1. OH/NH-terminated β-Si3N4(0001) (6.0 OH nm⁻², 6.0 NH nm⁻²), band of the bend of OH bonded to Si (2 modes per cell) at the reacting site before the step O-H* + SiMe3(NMe2) → O-SiMe3* + HNMe2, 1.5 nm² per periodic cell: DFT-PBEsol (remark: such values missed their lab check in r2SCAN+rVV10) intensity-weighted mean harmonic frequency 1039 cm⁻¹
2. 4H-CSi (P6_3mc, No. 186), substitutional vanadium impurity at the silicon site complexed with a substitutional magnesium impurity at the silicon site, 4H polytype, charge -1, Cs symmetry, local vibrational mode: the 2nd highest of 5, mostly of atoms other than the defect's Mg, in a phonon gap: PBEsol at r2SCAN's lattice (remark: its lab check passed, but had no case like this; the structure may be metastable in r2SCAN) harmonic vibrational frequency 700 cm⁻¹
3. low-cristobalite SiO2(101) (single-silanol coverage: 4.9 nm⁻²), band of the torsion of OH bonded to Si (mixed with the bend of OH bonded to Hf; one mode per cell) at the reacting site after the step O-HfI3* + H2O → O-HfI2(OH)* + HI (earlier: HfI4 binds at O-H and loses I as HI), 1.6 nm² per periodic cell: rev-vdW-DF2 (remark: such values missed their lab check in r2SCAN+rVV10; the product may have lower forms; less sure, as it couples to atoms that were held) harmonic frequency 733 cm⁻¹
4. zinc blende BN, B_i, charge 0, C2v symmetry, local vibrational mode: the 2nd highest of 3, mostly of atoms other than the defect's B: PBEsol at r2SCAN's lattice (remark: may lie within the host's longitudinal optical band) harmonic vibrational frequency 1358 cm⁻¹
5. Si(100)-(2×1), with one H on each dimer atom, gain peak (mostly the antisymmetric C-H stretch of CH3 bonded to N) in the infrared difference spectrum (after less before, reacting groups only, field normal to the surface, 20 cm-1 line width) of the step Si-H* + Hf(NEtMe)4 → Si-Hf(NEtMe)3* + HNEtMe, 1.2 nm² cell: r2SCAN+rVV10 (remark: the product may have lower forms) harmonic frequency 3003 cm⁻¹
6. bixbyite In2O3, Li_In, charge 0, C2 symmetry, local vibrational mode: the 2nd highest of 3, in a phonon gap: DFT-r2SCAN (remark: its lab check passed, but had no case like this; less sure, as it changed much in a smaller cell) harmonic vibrational frequency 282 cm⁻¹
7. MgO (Fm-3m), B on Mg's site, charge +1, C3v symmetry, local vibrational mode: the highest of 3, 2-fold degenerate: RPBE at r2SCAN's lattice (remark: its lab check passed, but had no case like this) harmonic vibrational frequency 1118 cm⁻¹
8. 2H-MoS2, W_Mo–C_S complex, 2H polytype, at the measured lattice, charge -1, Cs symmetry, local vibrational mode: the highest of 3, mainly a stretch of W-C: DFT-r2SCAN harmonic vibrational frequency 623 cm⁻¹, vibrational frequency in the harmonic approximation with the defect's C labelled as ¹³C rather than ¹²C 600 cm⁻¹
9. (-111) facet of monoclinic HfO2 hydroxylated to 2.3 terminal and 2.3 bridging OH sites per nm², band of the C-C stretch of CH bonded to two C and Ru (mixed with the bend of CH bonded to two C and Ru; the higher in wavenumber of 2 such; 2 modes per cell) at the reacting site after the step O-H* + RuCp2 → O-Ru(C5H5)* + CpH, 1.3 nm² per periodic cell: r2SCAN+rVV10 (remark: such values missed their lab check in r2SCAN+rVV10; the product may have lower forms) intensity-weighted mean harmonic frequency 1373 cm⁻¹
10. monoclinic O2Zr (P2_1/c, No. 14), Si_Zr–Mg_Zr complex, charge -2, C1 symmetry, local vibrational mode: the 2nd highest of 3, mainly a stretch of O-Si: HSE06 at r2SCAN's lattice (remark: its lab check passed, but had no case like this; the structure may be metastable in r2SCAN) harmonic vibrational frequency 910 cm⁻¹
11. OZn, Cu_Zn–Al_Zn complex, charge +1, Cs symmetry, local vibrational mode: the 3rd highest of 7, mainly a stretch of O-Al: PBEsol at r2SCAN's lattice (remark: its lab check passed, but had no case like this) harmonic vibrational frequency 662 cm⁻¹
12. Co(0001) with no preadsorbed species, band of the bend of CH bonded to two C and two Co (the lower in wavenumber of 2 such; one mode per cell) at the reacting site after the step aniline → NHPh* + H* (aniline dissociates at a bond to H), 0.8 nm² per periodic cell: DFT-PBEsol (remark: such values missed their lab check in r2SCAN+rVV10; the product may have lower forms) harmonic frequency 831 cm⁻¹
13. bare Ru(0001), band of the antisymmetric deformation of CH3 bonded to Si (mixed with the umbrella of CH3 bonded to N; the higher in wavenumber of 2 such; 3 modes per cell) at the reacting site after the step SiMe3* → SiMe2* + Me* (earlier: SiMe3(NMe2) dissociates at its bond to NMe2), 1.0 nm² cell: DFT-PBEsol (remark: such values missed their lab check in r2SCAN+rVV10; the product may have lower forms) intensity-weighted mean harmonic frequency 1357 cm⁻¹
14. bare Mo(110), band of the Mo-F stretch of F bonded to Mo and W (4 modes per cell) at the reacting site before the step WF5* → WF4* + F* (earlier: WF6 dissociates at its bond to F), 1.1 nm² cell: r2SCAN+rVV10 (remark: such values missed their lab check in r2SCAN+rVV10) intensity-weighted mean harmonic frequency 357 cm⁻¹
15. wurtzite GaN (P63mc), Al on Ga's site next to interstitial N, charge +1, Cs symmetry, local vibrational mode: the 3rd highest of 6: PBEsol at r2SCAN's lattice (remark: may lie within the host's longitudinal optical band) harmonic vibrational frequency 735 cm⁻¹
16. hydroxylated α-Al2O3(0001), with 15.3 bridging OH per nm², band of the Hf-O stretch of OH bonded to Hf (mixed with the symmetric Al-O stretch of OH bonded to two Al and Hf; one mode per cell) at the reacting site after the step O-HfCl3* + H2O → O-HfCl2(OH)* + HCl (earlier: HfCl4 binds at O-H and loses Cl as HCl), 1.4 nm² cell: r2SCAN+rVV10 (remark: such values missed their lab check in r2SCAN+rVV10; the product may have lower forms; less sure, as it couples to atoms that were held) harmonic frequency 596 cm⁻¹, ω_harm (D in place of H) 586 cm⁻¹
17. amorphous InGaZnO4 surface with 6.9 OH groups per nm², band of the Ga-O stretch of OH bonded to Ga (2 modes per cell) at the reacting site after the step O-GaMe2* + H2O → O-GaMe(OH)* + CH4 (earlier: GaMe3 binds at O-H and loses Me as CH4), 1.2 nm² per periodic cell: r2SCAN+rVV10 (remark: such values missed their lab check in r2SCAN+rVV10; one small patch, and a learned potential made the glass; the product may have lower forms) intensity-weighted mean harmonic frequency 628 cm⁻¹, ω_harm (D in place of H) 606 cm⁻¹
18. A-type La2O3, H_i–Al_La complex, charge +1, C1 but nearly Cs symmetry, local vibrational mode: the highest of 7, mainly a stretch of O-H: RPBE at r2SCAN's lattice harmonic vibrational frequency 3373 cm⁻¹
19. cubic O3Sc2, H_i–F_O complex, charge -1, C1 symmetry, local vibrational mode: the highest of 3: PBEsol at r2SCAN's lattice harmonic mode frequency ω (80-site supercell, Brillouin zone sampled at one point) 1360 cm⁻¹
20. cuprite (Cu2O), H_i–Cl_O complex, charge 0, C1 symmetry, local vibrational mode: the 3rd highest of 3: DFT-r2SCAN (remark: the structure may be metastable in r2SCAN; may depend on the cell's size and k-points) harmonic vibrational frequency 947 cm⁻¹
21. cubic CaF2, O_F–La_Ca complex, charge 0, C3v symmetry, local vibrational mode: the only one, mainly a stretch of La-O: HSE06 at r2SCAN's lattice harmonic vibrational frequency 554 cm⁻¹